Simulation summary

AgCu5 [P4/mmm, #123] / r2SCAN meta-GGA / resistivity from phonons at 300 K (in the basal plane): 2.197 μΩ cm / resistivity from phonons at 300 K (along c): 2.319 μΩ cm / electron-phonon coupling constant λ: 0.151 / electrons' mean free path at 300 K: 34.27 nm
Ni2GaSb [P-6m2] / r2SCAN meta-GGA / resistivity from phonons at 300 K (in the basal plane): 7.053 μΩ cm / resistivity from phonons at 300 K (along c): 17.83 μΩ cm / electron-phonon coupling constant λ: 0.345 / electrons' mean free path at 300 K: 10.22 nm
TiAgZnIn [P4mm, #99] / r2SCAN meta-GGA / resistivity from phonons at 300 K (in the basal plane): 21.17 μΩ cm / resistivity from phonons at 300 K (along c): 22.58 μΩ cm / electron-phonon coupling constant λ: 0.292 / electrons' mean free path at 300 K: 7.479 nm
Mg3AgCu2 [P-3m1, #164] / r2SCAN meta-GGA / resistivity from phonons at 300 K (in the basal plane): 4.165 μΩ cm / resistivity from phonons at 300 K (along c): 4.311 μΩ cm / electron-phonon coupling constant λ: 0.261 / electrons' mean free path at 300 K: 21.88 nm
Ba2CuAu [R3m, #160], fixed Ba2CuZn cell / r2SCAN meta-GGA / resistivity from phonons at 300 K (in the basal plane): 35.45 μΩ cm / resistivity from phonons at 300 K (along c): 32.99 μΩ cm / electron-phonon coupling constant λ: 0.176 / electrons' mean free path at 300 K: 10.73 nm
Sc4Zn3Ga [R-3m, #166] / r2SCAN meta-GGA / resistivity from phonons at 300 K (in the basal plane): 26.07 μΩ cm / resistivity from phonons at 300 K (along c): 26.38 μΩ cm / electron-phonon coupling constant λ: 0.257 / electrons' mean free path at 300 K: 6.049 nm
CaRh2GaSi [I4mm, #107] / r2SCAN meta-GGA / resistivity from phonons at 300 K (in the basal plane): 18.95 μΩ cm / resistivity from phonons at 300 K (along c): 10.72 μΩ cm / electron-phonon coupling constant λ: 0.274 / electrons' mean free path at 300 K: 10.10 nm
AuCu2Zn [I-4m2, #119] / r2SCAN meta-GGA / resistivity from phonons at 300 K (in the basal plane): 4.464 μΩ cm / resistivity from phonons at 300 K (along c): 3.772 μΩ cm / electron-phonon coupling constant λ: 0.267 / electrons' mean free path at 300 K: 19.19 nm
SrY3Zn2 [P4/mmm, #123], fixed SrCa3Zn2 cell / r2SCAN meta-GGA / resistivity from phonons at 300 K (in the basal plane): 84.43 μΩ cm / resistivity from phonons at 300 K (along c): 145.0 μΩ cm / electron-phonon coupling constant λ: 0.717 / electrons' mean free path at 300 K: 1.815 nm
YPd2AlGa2 [P-3m1, #164], fixed YPd2ZnGa2 cell / r2SCAN meta-GGA / resistivity from phonons at 300 K (in the basal plane): 27.32 μΩ cm / resistivity from phonons at 300 K (along c): 45.66 μΩ cm / electron-phonon coupling constant λ: 0.813 / electrons' mean free path at 300 K: 3.878 nm
W2IrRu [P4/mmm, #123] / r2SCAN meta-GGA / resistivity from phonons at 300 K (in the basal plane): 10.75 μΩ cm / resistivity from phonons at 300 K (along c): 17.84 μΩ cm / electron-phonon coupling constant λ: 0.619 / electrons' mean free path at 300 K: 6.245 nm
face-centered cubic platinum, biaxially strained by +2.25% in the (111) plane / r2SCAN meta-GGA / resistivity from phonons at 300 K (in the basal plane): 12.16 μΩ cm / resistivity from phonons at 300 K (along c): 10.09 μΩ cm / electron-phonon coupling constant λ: 0.840 / electrons' mean free path at 300 K: 4.781 nm [measured: unstrained Pt (Fm-3m): electron–phonon coupling constant 0.6 (empirical, from tunnelling, Tc and specific heat); unstrained Pt (cubic, Fm-3m): resistivity 10.5 μΩ cm (293 K); unstrained Pt (fcc, Fm-3m): resistivity 9.83 μΩ cm (293 K)]
TaCu2Zn3 [P4/mmm, #123] / r2SCAN meta-GGA / resistivity from phonons at 300 K (in the basal plane): 9.220 μΩ cm / resistivity from phonons at 300 K (along c): 17.42 μΩ cm / electron-phonon coupling constant λ: 0.366 / electrons' mean free path at 300 K: 10.03 nm
MgScAuPt [P4mm, #99], fixed MgScIrPt cell / r2SCAN meta-GGA / resistivity from phonons at 300 K (in the basal plane): 12.37 μΩ cm / resistivity from phonons at 300 K (along c): 11.81 μΩ cm / electron-phonon coupling constant λ: 0.448 / electrons' mean free path at 300 K: 8.488 nm
YHfAu4 [P4/mmm, #123] / r2SCAN meta-GGA / resistivity from phonons at 300 K (in the basal plane): 14.04 μΩ cm / resistivity from phonons at 300 K (along c): 46.69 μΩ cm / electron-phonon coupling constant λ: 0.235 / electrons' mean free path at 300 K: 13.14 nm
Ta2W2Mo [I4mm, #107] / r2SCAN meta-GGA / resistivity from phonons at 300 K (in the basal plane): 4.333 μΩ cm / resistivity from phonons at 300 K (along c): 6.314 μΩ cm / electron-phonon coupling constant λ: 0.214 / electrons' mean free path at 300 K: 19.56 nm
YZnIn5 [P4/mmm, #123] / r2SCAN meta-GGA / resistivity from phonons at 300 K (in the basal plane): 21.98 μΩ cm / resistivity from phonons at 300 K (along c): 22.09 μΩ cm / electron-phonon coupling constant λ: 0.675 / electrons' mean free path at 300 K: 6.734 nm
CoPtSi4 [P4/mmm, #123] / r2SCAN meta-GGA / resistivity from phonons at 300 K (in the basal plane): 12.86 μΩ cm / resistivity from phonons at 300 K (along c): 18.78 μΩ cm / electron-phonon coupling constant λ: 0.353 / electrons' mean free path at 300 K: 12.52 nm
TaWMo2C4 [P3m1, #156] / r2SCAN meta-GGA / resistivity from phonons at 300 K (in the basal plane): 21.57 μΩ cm / resistivity from phonons at 300 K (along c): 63.14 μΩ cm / electron-phonon coupling constant λ: 0.428 / electrons' mean free path at 300 K: 7.563 nm
CaNi2SiAs [I4mm] / r2SCAN meta-GGA / resistivity from phonons at 300 K (in the basal plane): 33.49 μΩ cm / resistivity from phonons at 300 K (along c): 21.00 μΩ cm / electron-phonon coupling constant λ: 0.443 / electrons' mean free path at 300 K: 4.904 nm
SrAlPd2Ga [I-4m2, #119], fixed SrMgPd2Ga cell / GGA-PBEsol / resistivity from phonons at 300 K (in the basal plane): 9.485 μΩ cm / resistivity from phonons at 300 K (along c): 29.97 μΩ cm / electron-phonon coupling constant λ: 0.377 / electrons' mean free path at 300 K: 9.814 nm
LaCuNiGe2 [I-4m2] / r2SCAN meta-GGA / resistivity from phonons at 300 K (in the basal plane): 20.87 μΩ cm / resistivity from phonons at 300 K (along c): 11.83 μΩ cm / electron-phonon coupling constant λ: 0.363 / electrons' mean free path at 300 K: 8.309 nm
AgCu [R-3m, #166], fixed PtCu cell / GGA-PBEsol / resistivity from phonons at 300 K (in the basal plane): 1.897 μΩ cm / resistivity from phonons at 300 K (along c): 2.160 μΩ cm / electron-phonon coupling constant λ: 0.144 / electrons' mean free path at 300 K: 38.97 nm
palladium silicide [P4/nmm, #129] / r2SCAN meta-GGA (remark: doubtful) / resistivity from phonons at 300 K (in the basal plane): 19.07 μΩ cm [measured: Pd2Si (Fe2P type, P-62m): resistivity 18.9 μΩ cm (single crystal, in the basal plane, 298 K)]
RuNiAgAl2 [I4mm], +2.25% biaxial strain in the (001) plane, other dimensions held / r2SCAN meta-GGA / resistivity from phonons at 300 K (in the basal plane): 11.13 μΩ cm / resistivity from phonons at 300 K (along c): 15.04 μΩ cm / electron-phonon coupling constant λ: 0.226 / electrons' mean free path at 300 K: 11.97 nm
SrAuGe3 [I4mm, #107] / r2SCAN meta-GGA / resistivity from phonons at 300 K (in the basal plane): 16.95 μΩ cm / resistivity from phonons at 300 K (along c): 93.39 μΩ cm / electron-phonon coupling constant λ: 0.482 / electrons' mean free path at 300 K: 8.768 nm
Cd2PtAg [P4/mmm, #123] / r2SCAN meta-GGA / resistivity from phonons at 300 K (in the basal plane): 6.773 μΩ cm / resistivity from phonons at 300 K (along c): 4.740 μΩ cm / electron-phonon coupling constant λ: 0.240 / electrons' mean free path at 300 K: 22.21 nm
H-phase Ti2AlC / r2SCAN meta-GGA / resistivity from phonons at 300 K (in the basal plane): 8.384 μΩ cm / resistivity from phonons at 300 K (along c): 32.78 μΩ cm / electron-phonon coupling constant λ: 0.161 / electrons' mean free path at 300 K: 15.66 nm [measured: resistivity 22.6 μΩ cm (298 K, electrical conductivity), resistivity 36 μΩ cm (211 MAX phase, 300 K)]
BaLaZn2Ge2 [P-3m1, #164], fixed BaLaZn2Si2 cell / GGA-PBEsol / resistivity from phonons at 300 K (in the basal plane): 67.11 μΩ cm / resistivity from phonons at 300 K (along c): 245.2 μΩ cm / electron-phonon coupling constant λ: 0.529 / electrons' mean free path at 300 K: 2.732 nm
Ti3Ir2In3 [P-62m] / r2SCAN meta-GGA (remark: doubtful) / resistivity from phonons at 300 K (in the basal plane): 85.59 μΩ cm / resistivity from phonons at 300 K (along c): 36.37 μΩ cm / electron-phonon coupling constant λ: 0.207 / electrons' mean free path at 300 K: 7.317 nm
V2CGa MAX phase / GGA-PBEsol / resistivity from phonons at 300 K (in the basal plane): 14.95 μΩ cm / resistivity from phonons at 300 K (along c): 32.36 μΩ cm / electron-phonon coupling constant λ: 0.269 / electrons' mean free path at 300 K: 6.789 nm
Nb3Ru4Ag [I4/mmm] / r2SCAN meta-GGA (remark: doubtful) / resistivity from phonons at 300 K (in the basal plane): 35.93 μΩ cm / resistivity from phonons at 300 K (along c): 38.20 μΩ cm / electron-phonon coupling constant λ: 0.573 / electrons' mean free path at 300 K: 26.13 nm